Calculated properties

Crystal, System, Method, Remark, Shortest Ti-C distance from the solute [Å], Shortest Ti-Ru distance from the solute [Å], Bader charge of the Ti solute [e], Hirshfeld magnetic moment of the Ti solute [μB], Voronoi volume of the Ti solute [Å³]
Ti-doped Ru(0001)/bilayer graphene coincidence interface, "ground-state site, one solute per 0.82 nm², 13:16 surface-cell ratio, relative rotation 13.9°, graphene under -1% and -1% strain", r2SCAN+rVV10, "an idealized interface, with no sites tried inside the graphene", 2.40, 2.69, 1.43, 0.00, 14.1